Simulation summary

Cs2TaBiO6 [Fm-3m] was studied in DFT-HSE06 (remark: doubtful: it includes the strain energy of another functional's geometry), where its energy of formation equals -1.67 eV per atom.

monoclinic NiSiS$_{3}$ [No. 12] was studied in rev-vdW-DF2 (remark: doubtful: it includes the strain energy of another functional's geometry), where its energy of formation equals -0.61 eV per atom.

ScInAl2N4 [R3m] was studied in GAM, where its energy of formation equals -0.20 eV per atom.

tetragonal ScGeO [No. 129] was studied in DFT-HSE06, where its energy of formation equals -1.93 eV per atom.